DFT results

Formula, Space group, Functional, Result
LiCaBrCl₂, #11, r2SCAN+rVV10, mean Li Bader volume 3.9 Å^3; mean Ca Bader volume 13.5 Å^3; mean Br Bader volume 39.0 Å^3; mean Cl Bader volume 34.1 Å^3
BaLa₄Cu₄FeO₁₃, #83, r2SCAN+U, theoretical density 6.94 g/cm^3
PtAuCl₄, #2, r2SCAN+rVV10, CBM effective mass 2.30 m0
CsRbIn₂Br₈, #82, r2SCAN+rVV10, volume 38 A^3/atom
Co9Se8, Fm-3m, r²SCAN, mean Co Bader volume 11.9 Å^3; mean Se Bader volume 21.9 Å^3
TlYbS2, R-3m, HSE, maximum absolute local magnetic moment on Yb (atomic-sphere integration) 0.96 μB
RbPdPuTe3, P21/m, r2SCAN+rVV10, DOS at the Fermi level (SOC included) 0.41 per eV per atom
Cs2TlRhF6, Fm-3m, r2SCAN + SOC, valence-band spin-orbit splitting Δ_SO 0.24 eV; spin splitting of the valence band 0.00 meV; linear-in-k valence-band spin-splitting parameter 0.00 eV Å; spin splitting of the conduction band 0.00 meV; conduction band spin splitting parameter α_c 0.00 eV Å
apatite-type Ba₂La₃Si₃O₁₂F, -, r²SCAN, mean Ba Bader volume 22.7 Å^3; mean La Bader volume 18.8 Å^3; mean Si Bader volume 2.8 Å^3; mean O Bader volume 15.7 Å^3; mean F Bader volume 17.0 Å^3
Zr2CoGe2, C2/m, r²SCAN, Ge 4p orbital occupancy per atom 3.0; mean energy of the filled germanium 4p states measured from the Fermi level -3.58 eV
Sr₆As₂PSe, #14, r2SCAN+rVV10, As 4s orbital occupancy per atom 1.8; mean energy of the filled arsenic 4s states measured from the Fermi level -10.31 eV; As 4p orbital occupancy per atom 4.9; mean energy of the filled arsenic 4p states measured from the Fermi level -2.19 eV; P 3p orbital occupancy per atom 4.9; mean energy of the filled phosphorus 3p states measured from the Fermi level -2.34 eV
Ba2Zn2As2O, C2/m, r²SCAN, elastic modulus c11 117 GPa; elastic modulus c12 22.9 GPa; elastic modulus c13 34.7 GPa; elastic modulus c22 130 GPa; elastic modulus c23 37.6 GPa; elastic modulus c33 77.3 GPa